- a single Mo adatom on Rh(100): r2SCAN+rVV10 (remark: this method missed its lab check on barriers; the program warned about an electronic state) minimum activation energy for surface diffusion by hopping 1.274 eV, adatom–surface atom exchange barrier, E_ex 0.941 eV
- loss of one F atom from adsorbed AlClF2 to the Al/Rh-terminated RhAl(110) surface, leaving AlClF* and F*: RPBE//rev-vdW-DF2 (remark: this method puts whole depositions too far uphill) reaction energy at infinite separation of the adsorbed species 0.38 eV
- alpha-quartz SiO2 in P3221, C on Si's site next to P on Si's site, in its lowest form at each charge: HSE06 (remark: not checked against measurements) minimum eigenvalue of the elastic dipole tensor P(q = +1), electron chemical potential at the VBM (positive for a defect that expands the host) -9.6 eV, middle eigenvalue of the elastic dipole tensor, charge state +1, E_F at the valence band maximum (positive for lattice expansion) -8.4 eV, P_max(q = +1, E_F = E_VBM), largest eigenvalue of the elastic dipole tensor (positive = expansion) 0.9 eV
- the gas-phase reaction IrF4 → IrF3 + F: a collision-limit estimate on r2SCAN-D4//PBE0-D3(BJ) with Lindemann falloff (remark: not checked against measurements) decadic logarithm of the maximum rate coefficient in s⁻¹ at 300 °C in 100 Pa of N2 -22.1